Simulation summary

Formula  Space group  Theory  Result
C32H22Cl2N2O4Pd  P-1  r²SCAN+rVV10  Pd–Cl nearest-neighbor distance 2.32 angstrom
AlPtSr₂  No. 160  r²SCAN+rVV10  spectral width of the indefinite-permittivity range 0.00 eV; average interband ε₂ between 800 and 2500 nm 19
Ca₃Ni₂O₁₂V₃  No. 122  r²SCAN+U shifted to the HSE06 gap  calculated absorption edge offset above Eg 0.05 eV; lowest photon energy with direct absorption coefficient α_dir ≥ 10 μm⁻¹ 4.64 eV; α_direct at λ = 589 nm 1.9 per μm; ideal solar cell efficiency η (thickness L = 0.5 μm, direct absorption) 18.2 %
AsKSe₃Tl  No. 59  r²SCAN+rVV10  reflectivity (450 nm) 22 %; reflectivity (550 nm) 23 %; reflectivity (633 nm) 21 %; reflectivity (650 nm) 20 %
Cu₂NdSi₂  No. 139  r2SCAN  average QTAIM charge of Nd 1.53 e; average QTAIM charge of Cu -0.30 e; average QTAIM charge of Si -0.47 e
Ir₇La₃Zn₂  No. 166  r2SCAN  Zn 3d orbital occupancy per atom 9.9; mean energy of the filled zinc 3d states measured from the Fermi level -7.43 eV
AuCa₈Cu₂  No. 8  r2SCAN  mean atomic volume 32.4 A^3/atom
Au₉BaPd₃  No. 12  r2SCAN  resistivity–mean free path product along the worst axis 23.1 ×10⁻¹⁶ Ω m²